Simulation summary

Formula, Space group, Theory, Result
BiTi2Se6, "C2/m, No. 12", r2SCAN+rVV10, mean Bader basin volume (Ti) 9.7 Å³; mean Bader basin volume (Bi) 22.1 Å³; mean Bader basin volume (Se) 30.1 Å³
Sc2MnCuC, "P4/mmm, No. 123", r2SCAN meta-GGA, mean spins with what they induce (Mn) 2.49 μB
C15H15NO2, "P-1, No. 2", r2SCAN+rVV10, mean Bader basin volume (C) 9.7 Å³; mean Bader basin volume (H) 6.0 Å³; mean Bader basin volume (O) 16.3 Å³; mean Bader basin volume (N) 12.6 Å³
Y4RuIr, "C2/c, No. 15", r2SCAN meta-GGA, nearest neighbours (Y–Ru) 2.81 Å; nearest neighbours (Y–Ir) 2.83 Å
Mg2Ni6BC, "Fm-3m, No. 225", r2SCAN meta-GGA, "electrons per atom (filled shells, Ni 3d) 8.9; band centre from the Fermi level (filled shells, Ni 3d) -2.24 eV; electrons per atom (filled shells, B 2p) 3.0; band centre from the Fermi level (filled shells, B 2p) -4.64 eV; electrons per atom (filled shells, C 2p) 3.6; band centre from the Fermi level (filled shells, C 2p) -5.90 eV"
LaRh4In, "F-43m, No. 216", r2SCAN meta-GGA, mean Bader charge (La) 1.44 e; mean Bader charge (Rh) -0.49 e; mean Bader charge (In) 0.52 e
Ca6AgAu3, "P2_1/m, No. 11", r2SCAN meta-GGA, resistivity times mean free path along worst axis 33.0 ×10⁻¹⁶ Ω m²
LiCdNbO4, "Cmcm, No. 63", HSE06 hybrid DFT, calculated band gap 5.04 eV
CrFe4Pt, "F-43m, No. 216", r2SCAN meta-GGA, volume 12.9 Å³ per atom
NaAsBr4, "C2/c, No. 15", r2SCAN with spin–orbit coupling, r2SCAN gap with the coupling 2.91 eV
C10H12N4O5S2Zn, C2/c, r2SCAN+rVV10, electron density of states mass 7.3 m_e; effective density of conduction states at 300 K 5e+20 per cm³; distance to the next conduction band 0.00 eV; hole mass 12 m_e; hole density of states mass 13 m_e; effective density of valence states at 300 K 1.2e+21 per cm³
YNiPtGa, "P6_3mc, No. 186", r2SCAN meta-GGA, nearest neighbours (Ni–Ga) 2.51 Å; nearest neighbours (Pt–Ga) 2.56 Å; nearest neighbours (Y–Ni) 2.86 Å
Y5Au2In, I4/mcm, r2SCAN meta-GGA, plasma frequency 2.11 eV; rms Fermi velocity 1.97 ×10⁵ m/s; resistivity times mean free path 23.8 ×10⁻¹⁶ Ω m²; lowest plasma frequency 2.06 eV; highest plasma frequency 2.19 eV; resistivity times mean free path along best axis 21.9 ×10⁻¹⁶ Ω m²
LaAu3Ga4, "P4/mmm, No. 123", r2SCAN meta-GGA, elastic constant (C11) 134 GPa; elastic constant (C12) 65.3 GPa; elastic constant (C13) 86.7 GPa; elastic constant (C33) 119 GPa; elastic constant (C44) 28.9 GPa; elastic constant (C66) 16.2 GPa
V5Mo, "C2/m, No. 12", r2SCAN meta-GGA, nearest neighbours (V–Mo) 2.57 Å; nearest neighbours (V–V) 2.58 Å
La2YSn, "P4/mmm, No. 123", r2SCAN meta-GGA, interband ε2 (0.5 eV) 81; interband ε2 (0.75 eV) 51; interband ε2 (1 eV) 37; interband ε2 (1.25 eV) 29; interband ε2 (1.5 eV) 24; interband ε2 (2 eV) 19